MgCdZn<sub>2</sub>As<sub>4</sub>(001) surface [P2<sub>1</sub>, no. 4]; r2SCAN meta-GGA; E<sub>surf</sub>: 0.51 J m⁻²
TaMo(111) surface [Cmmm, no. 65]; r2SCAN meta-GGA; E<sub>surf</sub>: 3.19 J m⁻²